Calculations on the trigonal NbWMo (11-20) surface (space group P3m1, trigonal) (11.2 Å film) with revPBE (remark: doubtful: it includes the strain energy of another functional's geometry) yield a surface formation energy of 2.6 J m⁻².
Calculations on the orthorhombic Cr₃B₄ (100) surface (space group Immm, orthorhombic) (4.4 Å film) with MACE-MPA-0 (machine-learned potential) yield a surface formation energy of 3.5 J m⁻².
Calculations on the orthorhombic FeCoNi (010) surface (space group Imm2, orthorhombic) (3.5 Å film) with PBEsol yield a surface formation energy of 2.8 J m⁻².
Calculations on the orthorhombic Zr₄CN (010) surface (space group Cmmm, orthorhombic) (7.7 Å film) with SevenNet-l3i5 (machine-learned potential) yield a surface formation energy of 1.1 J m⁻².
Calculations on the monoclinic GaNbO₄ (001) surface (space group C2/m, monoclinic) (6.3 Å film) with r2SCAN (remark: doubtful: it includes the strain energy of another functional's geometry) yield a surface formation energy of 0.7 J m⁻².
With PBE+D3(BJ), we obtain for the (11-20) surface of Al2PAs (space group R3m) (5.9 Å film) (remark: doubtful: it includes the strain energy of another functional's geometry) a surface formation energy of 1.1 J m⁻².
Calculations on the orthorhombic Mn₂ZnS₃ (001) surface (space group Immm, orthorhombic) (5.3 Å film) with PBEsol (remark: not the ground state) yield a surface formation energy of 1.0 J m⁻².
Calculations on the tetragonal ordered Ge₀.₅Si₀.₅O₂ (100) surface (space group P-42₁m, tetragonal) (6.5 Å film) with vdW-DF-C09 (remark: doubtful: it includes the strain energy of another functional's geometry) yield a surface formation energy of 1.5 J m⁻².
Calculations on the (001) surface of W2Re (space group Fmmm) (19.8 Å film) with LDA yield a surface formation energy of 3.7 J m⁻².
Calculations on the orthorhombic ordered Ta₀.₅Nb₀.₅P (100) surface (space group Imm2, orthorhombic) (10.0 Å film) with PBEsol (remark: doubtful: it includes the strain energy of another functional's geometry) yield a surface formation energy of 3.0 J m⁻².
Calculations on the tetragonal LaIr₂As₂ (100) surface (space group P4/nmm, tetragonal) (4.3 Å film) with PBE yield a surface formation energy of 0.9 J m⁻².
Calculations on the monoclinic InAl₂AsBi₂ (010) surface (space group Cm, monoclinic) (6.7 Å film) with SevenNet-0 (machine-learned potential) yield a surface formation energy of 0.3 J m⁻².
Calculations on the rhombohedral CsICl₂ (11-20) surface (space group R-3m, rhombohedral) (9.0 Å film) with LDA yield a surface formation energy of 0.1 J m⁻².
Calculations on the orthorhombic MnCoSi (100) surface (space group Pnma, orthorhombic) (8.4 Å film) with PBEsol yield a surface formation energy of 2.6 J m⁻².
Calculations on the (001) surface of KMnS2 (space group C2/c) (4.9 Å film) with RPBE+U (remark: doubtful: it includes the strain energy of another functional's geometry) yield a surface formation energy of 0.0 J m⁻².
With PBE, we obtain for the (100) surface of BiSi2NbO8 (space group I-4m2) (3.4 Å film) (remark: doubtful: it includes the strain energy of another functional's geometry) a surface formation energy of 0.6 J m⁻².
With SevenNet-0 (machine-learned potential), we obtain for the monoclinic CoPdSi₂ (100) surface (space group P2₁, monoclinic) (4.6 Å film) a surface formation energy of 0.8 J m⁻².
With PBE, we obtain for the AlSb (110) surface (4.4 Å film) (remark: doubtful: it includes the strain energy of another functional's geometry) a surface formation energy of 0.4 J m⁻².
With PET-OMAD-S (machine-learned potential), we obtain for the (11-20) surface of CdHgZn2S4 (space group P3m1) (5.9 Å film) a surface formation energy of 0.3 J m⁻².
With revPBE, we obtain for the (11-20) surface of AgAl6 (space group R-3) (11.3 Å film) (remark: doubtful: it includes the strain energy of another functional's geometry) a surface formation energy of 0.8 J m⁻².
With SevenNet-0 (machine-learned potential), we obtain for the theta-Al₂O₃ (100) surface (22.7 Å film) a surface formation energy of 0.6 J m⁻². In experiments on Al2O3 (phase not stated), the mean surface energy is 0.905 J/m² (face).
With r2SCAN, we obtain for the (11-20) surface of BaSi2 (space group P6/mmm) (16.4 Å film) (remark: doubtful: it includes the strain energy of another functional's geometry) a surface formation energy of 0.3 J m⁻².
With SevenNet-l3i5 (machine-learned potential), we obtain for the L12 PtNi₃ (111) surface (8.4 Å film) a surface formation energy of 1.9 J m⁻².
With PBE, we obtain for the tetragonal TaNb₂C₃ (001) surface (space group I4/mmm, tetragonal) (20.2 Å film) a surface formation energy of 1.4 J m⁻².
Calculations on the (100) surface of YCuAs2 (space group P4/nmm) (5.8 Å film) with r2SCAN (remark: doubtful: it includes the strain energy of another functional's geometry) yield a surface formation energy of 1.3 J m⁻².
With PET-MAD-S 1.6 (machine-learned potential), we obtain for the (001) surface of LaRhO3 (space group Pnma) (5.4 Å film) a surface formation energy of 1.5 J m⁻².
With SCAN, we obtain for the tetragonal TaAl (110) surface (space group P4/mmm, tetragonal) (11.9 Å film) (remark: doubtful: it includes the strain energy of another functional's geometry) a surface formation energy of 2.3 J m⁻².
Calculations on the β-FeB (001) surface (7.9 Å film) with PBEsol yield a surface formation energy of 3.3 J m⁻².
Calculations on the (110) surface of thortveitite-type In2Ge2O7 (space group C2/m) (16.0 Å film) with PET-OMat-S (machine-learned potential) yield a surface formation energy of 0.8 J m⁻².
Calculations on the trigonal CoPdNi (11-20) surface (space group P3m1, trigonal) (7.8 Å film) with EAM (force field) yield a surface formation energy of 1.9 J m⁻².
With PET-OMat-S (machine-learned potential), we obtain for the orthorhombic Ta₂O₅ (010) surface (space group Cmmm, orthorhombic) (6.5 Å film) a surface formation energy of 0.7 J m⁻².
Calculations on the tetragonal Y₂ScInN₄ (110) surface (space group P4mm, tetragonal) (11.9 Å film) with PET-OMat-S (machine-learned potential) yield a surface formation energy of 0.8 J m⁻².